DFT results

HfRuSi (010) in Pnma, No. 62, d_slab = 6.1 Å by r2SCAN -> work function 4.5 eV
Hf5MnRh4 (101) in P4/mmm, No. 123, d_slab = 9.4 Å by r2SCAN+rVV10 -> work function 3.9 eV
Rh2Pd (100) in I4/mmm, No. 139, d_slab = 4.0 Å by r2SCAN+SOC -> work function 4.5 eV
Hf2WSi2 in P4/mbm, (100) surface, 16.5 Å film by r2SCAN -> work function 4.1 eV
NbSn (001) in Cmcm, No. 63, d_slab = 17.7 Å by HSE06 -> work function 3.8 eV
W5As4, film with its surfaces parallel to the (110) planes, ≈14 Å thick, As → Sb substitution at the outermost As sites by HSE06 -> work function 4.3 eV
ZrCu3 in P63/mmc, (0001) surface, 8.4 Å film by HSE06 -> work function 4.1 eV
CaPdAuAg (100) in I-4m2, No. 119, d_slab = 8.3 Å by optB88-vdW -> work function 3.2 eV
Nb3Br8 in P-3m1, No. 164, atomically thin sheet, 2 layers thick by HSE06+D3(BJ) -> work function 4.5 eV
TiRhGe in P63/mmc, (10-10) surface, 11.2 Å film by r2SCAN -> work function 4.9 eV
IrIn2O6 (001) in Pnnm, No. 58, d_slab = 13.1 Å by r2SCAN -> work function 5.0 eV
BaMg2AgSi (100) in I4mm, No. 107, d_slab = 9.1 Å by HSEsol -> work function 3.0 eV
Ca2Rh2Sb (010) in C2/c, No. 15, d_slab = 11.3 Å by HISS -> work function 3.5 eV
Co2PtNi2Al5 (110) in P4/mmm, No. 123, d_slab = 4.0 Å by PBEsol -> work function 4.8 eV
BaRh2In in R-3m, (11-20) surface, 6.9 Å film by r2SCAN+SOC -> work function 3.3 eV
Y2IrSi2, (100) film, about 13 Å thick (on the ordered crystal's own axes), with Lu for the outermost Y by HISS+SOC -> work function 3.7 eV